Simulation summary

BSbO4 (space group I41/amd), (110) surface, 8.9 Å film; HSE06@PBE; calculated smallest direct gap: 3.369 eV
Na2CdSnS4 (space group I-42m), (001) surface, 16.4 Å film; HSE06@PBE; calculated smallest direct gap: 1.513 eV